{"compound": "selenium oxydifluoride (SeOF2)", "space_group": "P21", "method": "r2SCAN+rVV10", "conduction-band density-of-states effective mass [mₑ]": 7.4, "electron effective density of states (Nc) at room temperature [per cm³]": 5e+20, "ΔE to next CB [eV]": 0.00, "hole effective mass mh* [mₑ]": 6.4, "hole density-of-states effective mass [mₑ]": 7.8, "Nv at room temperature [per cm³]": 5.5e+20}
{"compound": "Al8O14Si", "space_group": "Pmc21", "method": "r2SCAN meta-GGA", "conduction-band density-of-states effective mass [mₑ]": 0.65, "electron effective density of states (Nc) at room temperature [per cm³]": 1.3e+19, "ΔE to next CB [eV]": 0.00, "hole effective mass mh* [mₑ]": 11, "hole density-of-states effective mass [mₑ]": 11, "Nv at room temperature [per cm³]": 8.9e+20}
{"compound": "Cs4Se5U", "space_group": "I4", "method": "r2SCAN+rVV10", "conduction-band density-of-states effective mass [mₑ]": 31, "electron effective density of states (Nc) at room temperature [per cm³]": 4.2e+21, "ΔE to next CB [eV]": 0.09, "hole effective mass mh* [mₑ]": 5.5, "hole density-of-states effective mass [mₑ]": 4.7, "Nv at room temperature [per cm³]": 2.5e+20}
{"compound": "BeCsH3", "space_group": "C2/m", "method": "r2SCAN meta-GGA", "conduction-band density-of-states effective mass [mₑ]": 2.1, "electron effective density of states (Nc) at room temperature [per cm³]": 7.7e+19, "ΔE to next CB [eV]": 0.93, "hole effective mass mh* [mₑ]": 2.0, "hole density-of-states effective mass [mₑ]": 3.2, "Nv at room temperature [per cm³]": 1.4e+20}
{"compound": "CsF8H2Ru", "space_group": "C2/m", "method": "r2SCAN meta-GGA", "conduction-band density-of-states effective mass [mₑ]": 26, "electron effective density of states (Nc) at room temperature [per cm³]": 3.3e+21, "spacing of the two lowest conduction bands in the spin channel of the CBM [eV]": 0.02, "hole density-of-states effective mass [mₑ]": 26, "Nv at room temperature [per cm³]": 3.4e+21, "ΔE to next VB (same spin) [eV]": 0.05}
{"compound": "Tl5US5", "space_group": "C2/m", "method": "r2SCAN+rVV10", "conduction-band density-of-states effective mass [mₑ]": 4.7, "electron effective density of states (Nc) at room temperature [per cm³]": 2.5e+20, "spacing of the two lowest conduction bands in the spin channel of the CBM [eV]": 0.09, "hole effective mass mh* [mₑ]": 45, "hole density-of-states effective mass [mₑ]": 15, "Nv at room temperature [per cm³]": 1.4e+21}
{"compound": "Pa2Rb2Te5", "space_group": "Cmce", "method": "r2SCAN+rVV10", "conduction-band density-of-states effective mass [mₑ]": 1.3, "electron effective density of states (Nc) at room temperature [per cm³]": 3.7e+19, "spacing of the two lowest conduction bands in the spin channel of the CBM [eV]": 0.05, "ΔE from CBM to opposite-spin CBM [eV]": 0.38, "hole effective mass mh* [mₑ]": 4.4, "hole density-of-states effective mass [mₑ]": 2.7}
{"compound": "C15H18O7", "space_group": "P21", "method": "r2SCAN+rVV10", "conduction-band density-of-states effective mass [mₑ]": 13, "electron effective density of states (Nc) at room temperature [per cm³]": 1.2e+21, "ΔE to next CB [eV]": 0.00, "hole effective mass mh* [mₑ]": 49, "hole density-of-states effective mass [mₑ]": 22, "Nv at room temperature [per cm³]": 2.6e+21}
{"compound": "NaBeVS3", "space_group": "Cmcm", "method": "r2SCAN meta-GGA", "conduction-band density-of-states effective mass [mₑ]": 2.7, "electron effective density of states (Nc) at room temperature [per cm³]": 1.1e+20, "spacing of the two lowest conduction bands in the spin channel of the CBM [eV]": 0.83, "hole effective mass mh* [mₑ]": 1.8, "hole density-of-states effective mass [mₑ]": 4.5, "Nv at room temperature [per cm³]": 2.4e+20}
{"compound": "C2Hg2I4S3", "space_group": "P21/c", "method": "r2SCAN+rVV10", "conduction-band density-of-states effective mass [mₑ]": 2.5, "electron effective density of states (Nc) at room temperature [per cm³]": 1e+20, "ΔE to next CB [eV]": 0.00, "hole effective mass mh* [mₑ]": 7.8, "hole density-of-states effective mass [mₑ]": 6.6, "Nv at room temperature [per cm³]": 4.3e+20}
{"compound": "Cs2F6Pb", "space_group": "P-3m1", "method": "r2SCAN meta-GGA", "conduction-band density-of-states effective mass [mₑ]": 1.1, "electron effective density of states (Nc) at room temperature [per cm³]": 3e+19, "ΔE to next CB [eV]": 4.88, "hole effective mass mh* [mₑ]": 17, "hole density-of-states effective mass [mₑ]": 27, "Nv at room temperature [per cm³]": 3.4e+21}
{"compound": "Bi2O24P6Ti3", "space_group": "R3", "method": "r2SCAN meta-GGA", "conduction-band density-of-states effective mass [mₑ]": 18, "electron effective density of states (Nc) at room temperature [per cm³]": 1.9e+21, "ΔE to next CB [eV]": 0.00, "hole effective mass mh* [mₑ]": 14, "hole density-of-states effective mass [mₑ]": 15, "Nv at room temperature [per cm³]": 1.5e+21}
{"compound": "Er3PuRb3S8", "space_group": "R-3m", "method": "r2SCAN+rVV10", "conduction-band density-of-states effective mass [mₑ]": 6.4, "electron effective density of states (Nc) at room temperature [per cm³]": 4.1e+20, "spacing of the two lowest conduction bands in the spin channel of the CBM [eV]": 0.09, "ΔE from CBM to opposite-spin CBM [eV]": 1.15, "hole effective mass mh* [mₑ]": 1.9, "hole density-of-states effective mass [mₑ]": 2.1}
{"compound": "FeO6PuRa2", "space_group": "Fm-3m", "method": "r2SCAN+U", "conduction-band density-of-states effective mass [mₑ]": 23, "electron effective density of states (Nc) at room temperature [per cm³]": 2.7e+21, "spacing of the two lowest conduction bands in the spin channel of the CBM [eV]": 0.29, "ΔE from CBM to opposite-spin CBM [eV]": 0.59, "hole effective mass mh* [mₑ]": 4.7, "hole density-of-states effective mass [mₑ]": 5.0}
{"compound": "C6H8CoO4", "space_group": "C2/c", "method": "r2SCAN+rVV10", "conduction-band density-of-states effective mass [mₑ]": 17, "electron effective density of states (Nc) at room temperature [per cm³]": 1.7e+21, "spacing of the two lowest conduction bands in the spin channel of the CBM [eV]": 0.00, "ΔE from CBM to opposite-spin CBM [eV]": 2.02, "hole effective mass mh* [mₑ]": 5.6, "hole density-of-states effective mass [mₑ]": 5.3}
{"compound": "gamma-lithium metaborate", "method": "r2SCAN meta-GGA", "conduction-band density-of-states effective mass [mₑ]": 0.54, "electron effective density of states (Nc) at room temperature [per cm³]": 9.9e+18, "ΔE to next CB [eV]": 0.94, "hole effective mass mh* [mₑ]": 1.9, "hole density-of-states effective mass [mₑ]": 4.7, "Nv at room temperature [per cm³]": 2.5e+20}
{"compound": "NaHS3", "space_group": "P21", "method": "r2SCAN meta-GGA", "conduction-band density-of-states effective mass [mₑ]": 1.9, "electron effective density of states (Nc) at room temperature [per cm³]": 6.7e+19, "ΔE to next CB [eV]": 0.02, "hole effective mass mh* [mₑ]": 2.6, "hole density-of-states effective mass [mₑ]": 4.4, "Nv at room temperature [per cm³]": 2.3e+20}
{"compound": "Al2Ba3Cu2F16", "space_group": "P21", "method": "r2SCAN meta-GGA", "conduction-band density-of-states effective mass [mₑ]": 17, "electron effective density of states (Nc) at room temperature [per cm³]": 1.8e+21, "spacing of the two lowest conduction bands in the spin channel of the CBM [eV]": 0.00, "ΔE from CBM to opposite-spin CBM [eV]": 0.07, "hole density-of-states effective mass [mₑ]": 17, "Nv at room temperature [per cm³]": 1.8e+21}
{"compound": "C16H14N2O3S", "space_group": "P-1", "method": "r2SCAN+rVV10", "conduction-band density-of-states effective mass [mₑ]": 4.8, "electron effective density of states (Nc) at room temperature [per cm³]": 2.6e+20, "ΔE to next CB [eV]": 0.08, "hole effective mass mh* [mₑ]": 12, "hole density-of-states effective mass [mₑ]": 11, "Nv at room temperature [per cm³]": 9.6e+20}
{"compound": "LaCuO3", "space_group": "Pm-3m", "method": "r2SCAN meta-GGA", "conduction-band density-of-states effective mass [mₑ]": 2.1, "electron effective density of states (Nc) at room temperature [per cm³]": 7.6e+19, "spacing of the two lowest conduction bands in the spin channel of the CBM [eV]": 1.90, "hole effective mass mh* [mₑ]": 0.45, "hole density-of-states effective mass [mₑ]": 5.4, "Nv at room temperature [per cm³]": 3.1e+20}
{"compound": "Br2I4Rb2Tc", "space_group": "C2/m", "method": "r2SCAN+rVV10", "conduction-band density-of-states effective mass [mₑ]": 4.3, "electron effective density of states (Nc) at room temperature [per cm³]": 2.3e+20, "spacing of the two lowest conduction bands in the spin channel of the CBM [eV]": 0.01, "hole effective mass mh* [mₑ]": 0.91, "hole density-of-states effective mass [mₑ]": 1.5, "Nv at room temperature [per cm³]": 4.5e+19}
{"compound": "C19H17NO2", "space_group": "P-1", "method": "r2SCAN+rVV10", "conduction-band density-of-states effective mass [mₑ]": 4.8, "electron effective density of states (Nc) at room temperature [per cm³]": 2.7e+20, "ΔE to next CB [eV]": 0.02, "hole effective mass mh* [mₑ]": 4.5, "hole density-of-states effective mass [mₑ]": 6.2, "Nv at room temperature [per cm³]": 3.9e+20}
{"compound": "MgHgPtO4", "space_group": "Imma", "method": "r2SCAN meta-GGA", "conduction-band density-of-states effective mass [mₑ]": 0.50, "electron effective density of states (Nc) at room temperature [per cm³]": 8.9e+18, "ΔE to next CB [eV]": 0.92, "hole effective mass mh* [mₑ]": 2.3, "hole density-of-states effective mass [mₑ]": 2.3, "Nv at room temperature [per cm³]": 8.9e+19}
{"compound": "F5SiTl", "space_group": "Imm2", "method": "r2SCAN meta-GGA", "conduction-band density-of-states effective mass [mₑ]": 1.2, "electron effective density of states (Nc) at room temperature [per cm³]": 3.3e+19, "ΔE to next CB [eV]": 1.44, "hole effective mass mh* [mₑ]": 2.4, "hole density-of-states effective mass [mₑ]": 5.3, "Nv at room temperature [per cm³]": 3e+20}
{"compound": "CsF6K2U", "space_group": "R3", "method": "r2SCAN+U", "conduction-band density-of-states effective mass [mₑ]": 0.43, "electron effective density of states (Nc) at room temperature [per cm³]": 7e+18, "spacing of the two lowest conduction bands in the spin channel of the CBM [eV]": 1.69, "ΔE from CBM to opposite-spin CBM [eV]": 0.04, "ΔE to next VB (same spin) [eV]": 0.00}
{"compound": "Rb2S6Sr2U", "space_group": "C2/m", "method": "r2SCAN+rVV10", "conduction-band density-of-states effective mass [mₑ]": 32, "electron effective density of states (Nc) at room temperature [per cm³]": 4.5e+21, "ΔE to next CB [eV]": 0.31, "hole effective mass mh* [mₑ]": 2.3, "hole density-of-states effective mass [mₑ]": 4.2, "Nv at room temperature [per cm³]": 2.1e+20}
{"compound": "BaCaH2O8P2", "space_group": "P21/c", "method": "r2SCAN meta-GGA", "conduction-band density-of-states effective mass [mₑ]": 0.51, "electron effective density of states (Nc) at room temperature [per cm³]": 9.2e+18, "ΔE to next CB [eV]": 0.72, "hole effective mass mh* [mₑ]": 12, "hole density-of-states effective mass [mₑ]": 8.5, "Nv at room temperature [per cm³]": 6.2e+20}
{"compound": "FeLa3LiO8Sr", "space_group": "Amm2", "method": "r2SCAN+U", "conduction-band density-of-states effective mass [mₑ]": 16, "electron effective density of states (Nc) at room temperature [per cm³]": 1.5e+21, "spacing of the two lowest conduction bands in the spin channel of the CBM [eV]": 0.37, "hole effective mass mh* [mₑ]": 5.1, "hole density-of-states effective mass [mₑ]": 6.2, "Nv at room temperature [per cm³]": 3.9e+20}
{"compound": "AsO5S", "space_group": "P-1", "method": "r2SCAN meta-GGA", "conduction-band density-of-states effective mass [mₑ]": 1.2, "electron effective density of states (Nc) at room temperature [per cm³]": 3.3e+19, "ΔE to next CB [eV]": 1.75, "hole effective mass mh* [mₑ]": 1.6, "hole density-of-states effective mass [mₑ]": 2.4, "Nv at room temperature [per cm³]": 9.5e+19}
{"compound": "C10H32CoN6O16S2", "space_group": "P-1", "method": "r2SCAN+U+rVV10", "conduction-band density-of-states effective mass [mₑ]": 10, "electron effective density of states (Nc) at room temperature [per cm³]": 8e+20, "spacing of the two lowest conduction bands in the spin channel of the CBM [eV]": 0.06, "ΔE from CBM to opposite-spin CBM [eV]": 0.00, "hole effective mass mh* [mₑ]": 42, "hole density-of-states effective mass [mₑ]": 8.6}
{"compound": "CsHo3Te5", "space_group": "Pnma", "method": "r2SCAN+rVV10", "conduction-band density-of-states effective mass [mₑ]": 0.69, "electron effective density of states (Nc) at room temperature [per cm³]": 1.4e+19, "ΔE to next CB [eV]": 0.00, "hole effective mass mh* [mₑ]": 0.53, "hole density-of-states effective mass [mₑ]": 0.65, "Nv at room temperature [per cm³]": 1.3e+19}
{"compound": "Tl4InSbCl12", "space_group": "P4/mmm", "method": "r2SCAN+rVV10", "conduction-band density-of-states effective mass [mₑ]": 0.73, "electron effective density of states (Nc) at room temperature [per cm³]": 1.6e+19, "ΔE to next CB [eV]": 2.66, "hole effective mass mh* [mₑ]": 2.0, "hole density-of-states effective mass [mₑ]": 4.2, "Nv at room temperature [per cm³]": 2.2e+20}